Calculated properties

CsTlPo4 (P4/mmm), wavelength: 633, thickness: 10; PBE, from the optical spectrum; conduction-electron plasma energy: 6.20 eV
cubic PtZr3 (Pm-3n), wavelength: 633, thickness: 10; r²SCAN, from the optical spectrum; conduction-electron plasma energy: 4.09 eV
orthorhombic ZnPdMg (Pnma); r²SCAN, from the optical spectrum; conduction-electron plasma energy: 6.01 eV
SrCu2As2 (I4/mmm); r²SCAN, from the optical spectrum; conduction-electron plasma energy: 3.69 eV
orthorhombic PtCaBa (Pnma), wavelength: 633, thickness: 10; PBEsol, from the optical spectrum; conduction-electron plasma energy: 2.17 eV
tetragonal Sn2NiLi2 (I41/amd); r²SCAN, from the optical spectrum; conduction-electron plasma energy: 5.47 eV
tetragonal Rh2BaB2 (I4/mmm), wavelength: 633, thickness: 10; PBEsol, from the optical spectrum; conduction-electron plasma energy: 3.21 eV
hexagonal In2CdAu2 (P63/mmc); r²SCAN, from the optical spectrum; conduction-electron plasma energy: 7.20 eV
orthorhombic Al4Li4Si3 (Immm), wavelength: 300, thickness: 10; PBEsol, from the optical spectrum; conduction-electron plasma energy: 5.43 eV
Lu2Cd3Sn3 (Fmmm), wavelength: 633, thickness: 10; r²SCAN, from the optical spectrum; conduction-electron plasma energy: 5.49 eV
hexagonal PbPd (P63/mmc); r²SCAN, from the optical spectrum; conduction-electron plasma energy: 7.20 eV
trigonal Ga3Pd2 (P-3m1); r²SCAN, from the optical spectrum; conduction-electron plasma energy: 5.53 eV
cubic AlAg (P213); r²SCAN, from the optical spectrum; conduction-electron plasma energy: 4.38 eV
tetragonal ThAsTe (P4/nmm); r²SCAN+rVV10, from the optical spectrum; conduction-electron plasma energy: 4.49 eV
cubic PtY4Te3 (Pm-3m); r²SCAN+rVV10, from the optical spectrum; conduction-electron plasma energy: 3.42 eV
orthorhombic CuCa2 (Pnma); r²SCAN, from the optical spectrum; conduction-electron plasma energy: 3.45 eV
orthorhombic SnCa (Cmmm), wavelength: 555, thickness: 10; PBEsol, from the optical spectrum; conduction-electron plasma energy: 5.20 eV
BaCu2As2 (I4/mmm); r²SCAN, from the optical spectrum; conduction-electron plasma energy: 4.32 eV
orthorhombic RhCaAs (Pnma); r²SCAN, from the optical spectrum; conduction-electron plasma energy: 3.13 eV
tetragonal Tl2CdSr (P4/mmm), wavelength: 532, thickness: 10; PBEsol, from the optical spectrum; conduction-electron plasma energy: 6.90 eV
rhombohedral CaSrN (R3m); r²SCAN, from the optical spectrum; conduction-electron plasma energy: 2.71 eV
BiThTe (P4/nmm); r²SCAN, from the optical spectrum; conduction-electron plasma energy: 4.36 eV
trigonal Al2Ga5HfB4 (P-3m1), wavelength: 532, thickness: 10; PBEsol, from the optical spectrum; conduction-electron plasma energy: 6.45 eV
orthorhombic Ta2CaNaO6 (Cmmm); r²SCAN+rVV10, from the optical spectrum; conduction-electron plasma energy: 3.88 eV
tetragonal In2Pt2Ba (I4/mmm); r²SCAN+rVV10, from the optical spectrum; conduction-electron plasma energy: 5.39 eV
orthorhombic Al5Pt3Si (Imm2); r²SCAN, from the optical spectrum; conduction-electron plasma energy: 6.84 eV
Li2YBi2 (P-3m1); r²SCAN+rVV10, from the optical spectrum; conduction-electron plasma energy: 3.62 eV
hexagonal HgCaC4 (P6/mmm); r²SCAN, from the optical spectrum; conduction-electron plasma energy: 3.71 eV
ScGa2Al3 (P4/mmm); r²SCAN, from the optical spectrum; conduction-electron plasma energy: 5.87 eV
orthorhombic SnCa3N (Pnma), wavelength: 633, thickness: 10; r²SCAN+rVV10, from the optical spectrum; conduction-electron plasma energy: 3.03 eV
tetragonal ZnHf4Si (P4/mcc), wavelength: 1064, thickness: 10; r²SCAN, from the optical spectrum; conduction-electron plasma energy: 3.38 eV
tetragonal YSeS (P4/nmm); r²SCAN+rVV10, from the optical spectrum; conduction-electron plasma energy: 5.86 eV